Calculated properties

With ωB97M-V//r2SCAN+rVV10, we obtain for HBr on hydroxyl-covered α-Al2O3 (0001) with μ1-OH and bridging OH densities of 5.1 and 5.1 nm⁻², respectively (coverage 0.73 per nm², reacted: split into Br (on Al) and H (on O), 1 Br-H bond opened) (remark: not checked against measurements; other products may be lower) an energy change on reactive adsorption of the gas-phase molecule (negative if exothermic) of -1.18 eV. With RPBE-D3//r2SCAN+rVV10, we obtain for SiMe4 adsorbed on bare bixbyite In2O3(111) (coverage 0.56 per nm², reacted: split into SiC3H9 (on O) and CH3 (on O), 1 Si-C bond opened) (remark: not checked against measurements; electrons probably enter the slab's conduction band, so it's sensitive to the cell and method; other products may be lower) an energy change on reactive adsorption of the gas-phase molecule (negative if exothermic) of -0.77 eV. With rev-vdW-DF2//r2SCAN+rVV10, we obtain for XeF2 adsorbed on fluorinated bixbyite Y2O3(111), with 3.1 bridging F per nm² (coverage 0.52 per nm², reacted: split into Xe (on Y) and 2 × F (on Y), 2 Xe-F bonds opened) (remark: not checked against measurements; other products may be lower) an energy change on reactive adsorption of the gas-phase molecule (negative if exothermic) of -3.04 eV. Calculations on RuO4 on mono-F-terminated Si(100)-(2×1), both dimer atoms carrying one F each (coverage 0.85 per nm², reacted: split into RuO2 (on Si) and 2 × O (on Si), 2 Ru-O bonds opened) with rev-vdW-DF2//r2SCAN+rVV10 (remark: not checked against measurements; other products may be lower) yield an energy change on reactive adsorption of the gas-phase molecule (negative if exothermic) of -6.82 eV. With RPBE-D3//r2SCAN+rVV10, we obtain for ZrCp(NMe2)3 adsorbed on hydroxylated rutile SnO2(110), with 4.7 terminal OH and 4.7 bridging OH per nm² (coverage 0.78 per nm², reacted: ZrC11H24N3 (with H from the surface, on O)) (remark: not checked against measurements; depends on the slab's thickness; other products may be lower) an energy change on reactive adsorption of the gas-phase molecule (negative if exothermic) of -1.47 eV. With vdW-DF2, we obtain for Si2H6 on an otherwise clean Pd(111) surface (coverage 0.95 per nm², reacted: split into 2 × SiH (on Pd) and 4 × H (on Pd), 4 Si-H and 1 Si-Si bonds opened) (remark: the same calculation in r2SCAN+rVV10 missed its lab check) an energy change on reactive adsorption of the gas-phase molecule (negative if exothermic) of -2.91 eV. With rev-vdW-DF2//r2SCAN+rVV10, we obtain for the SiH3(NiPr2) adsorption complex on Si0.5Ge0.5(100)-(2x1) at an chlorine coverage of one atom per dimer atom (coverage 0.82 per nm², reacted: split into SiC6H16NCl (with Cl from the surface, unbound) and H (on Ge), 1 Si-H bond opened) (remark: not checked against measurements; one random arrangement of the alloy; other products may be lower) an energy change on reactive adsorption of the gas-phase molecule (negative if exothermic) of -0.91 eV. Calculations on acetylacetone (enol) adsorbed on bare 4H-SiC(11-20) (coverage 0.93 per nm², reacted: split into C5H7O2 (on C and Si) and H (on C), 1 O-H bond opened and 1 C-C bond formed) with RPBE-D3//r2SCAN+rVV10 (remark: the same calculation in r2SCAN+rVV10 missed its lab check; other products may be lower) yield an energy change on reactive adsorption of the gas-phase molecule (negative if exothermic) of -4.45 eV. Calculations on O2 on GaAs(100)-(2×2) capped by As-S mixed dimers (coverage 0.78 per nm², reacted: split into 2 × O (on As and Ga), 1 O-O bond opened) with r2SCAN+rVV10 (remark: not checked against measurements; other products may be lower) yield an energy change on reactive adsorption of the gas-phase molecule (negative if exothermic) of -3.56 eV. With RPBE-D3//r2SCAN+rVV10, we obtain for Ti(NMe2)4 adsorbed on bare rutile TiO2(110) (coverage 0.87 per nm², reacted: split into TiC6H18N3 (on O and Ti) and C2H6N (on Ti), 1 Ti-N bond opened) (remark: not checked against measurements; depends on the slab's thickness; other products may be lower) an energy change on reactive adsorption of the gas-phase molecule (negative if exothermic) of -2.94 eV. With rev-vdW-DF2, we obtain for F2 adsorbed on bare Cu(100) (coverage 0.99 per nm², reacted: split into 2 × F (on Cu), 1 F-F bond opened) (remark: the same calculation in r2SCAN+rVV10 missed its lab check) an energy change on reactive adsorption of the gas-phase molecule (negative if exothermic) of -6.06 eV. With r2SCAN+rVV10, we obtain for CoCp2 adsorbed on bare Ta(110) (coverage 0.81 per nm², reacted: split into CoC10H9 (on Ta) and H (on Ta), 3 Co-C and 2 C-H bonds opened and 1 Co-H bond formed) (remark: this method missed its lab check; other products may be lower) an energy change on reactive adsorption of the gas-phase molecule (negative if exothermic) of -5.83 eV. With ωB97M-V//r2SCAN+rVV10, we obtain for PCl3 adsorbed on bare monoclinic HfO2(-111) (coverage 0.76 per nm², reacted: split into PCl2 (on Hf and O) and Cl (on Hf), 1 P-Cl bond opened) (remark: not checked against measurements; other products may be lower) an energy change on reactive adsorption of the gas-phase molecule (negative if exothermic) of -3.28 eV. With HSE06-D3//r2SCAN+rVV10, we obtain for CoCp(CO)2 adsorbed on a free monolayer of MoS2, with one top S in 16 missing (coverage 0.72 per nm², reacted: split into CoC6H5O (unbound) and CO (on Mo), 1 Co-C bond opened and 1 Co-O bond formed) (remark: not checked against measurements; other products may be lower) an energy change on reactive adsorption of the gas-phase molecule (negative if exothermic) of -1.49 eV. Calculations on WF6 on hydroxylated MgO(111) (13.1 μ-OH per nm²) (coverage 1.09 per nm², reacted: split into WOF5 (with O from the surface, unbound) and F (on Mg), 1 W-F bond opened) with r2SCAN+rVV10 (remark: not checked against measurements; other products may be lower) yield an energy change on reactive adsorption of the gas-phase molecule (negative if exothermic) of -2.27 eV. Calculations on H2O2 on an otherwise clean Ni(111) surface (coverage 1.20 per nm², reacted: split into 2 × OH (on Ni), 1 O-O bond opened) with r2SCAN+rVV10 (remark: this method missed its lab check; other products may be lower) yield an energy change on reactive adsorption of the gas-phase molecule (negative if exothermic) of -4.93 eV. Calculations on atomic N adsorbed on AlN(10-10), with one NH2 on each top Al and one H on each top N (coverage 1.08 per nm², reacted: N2H2 (with NH2 from the surface, on Al)) with rev-vdW-DF2//r2SCAN+rVV10 (remark: not checked against measurements; other products may be lower) yield an energy change on reactive adsorption of the gas-phase molecule (negative if exothermic) of -2.84 eV. Calculations on W(CO)6 adsorbed on bare Pt(111) (coverage 0.94 per nm², reacted: split into WC5O5 (on Pt) and CO (on Pt), 1 W-C bond opened) with rev-vdW-DF2 (remark: the same calculation in r2SCAN+rVV10 missed its lab check; other products may be lower) yield an energy change on reactive adsorption of the gas-phase molecule (negative if exothermic) of -3.38 eV. Calculations on InMe3 adsorbed on bare WC(0001), ending in W (coverage 1.14 per nm², reacted: split into InCH3 (on W) and 2 × CH3 (on W), 2 In-C bonds opened) with rev-vdW-DF2 (remark: the same calculation in r2SCAN+rVV10 missed its lab check) yield an energy change on reactive adsorption of the gas-phase molecule (negative if exothermic) of -4.60 eV.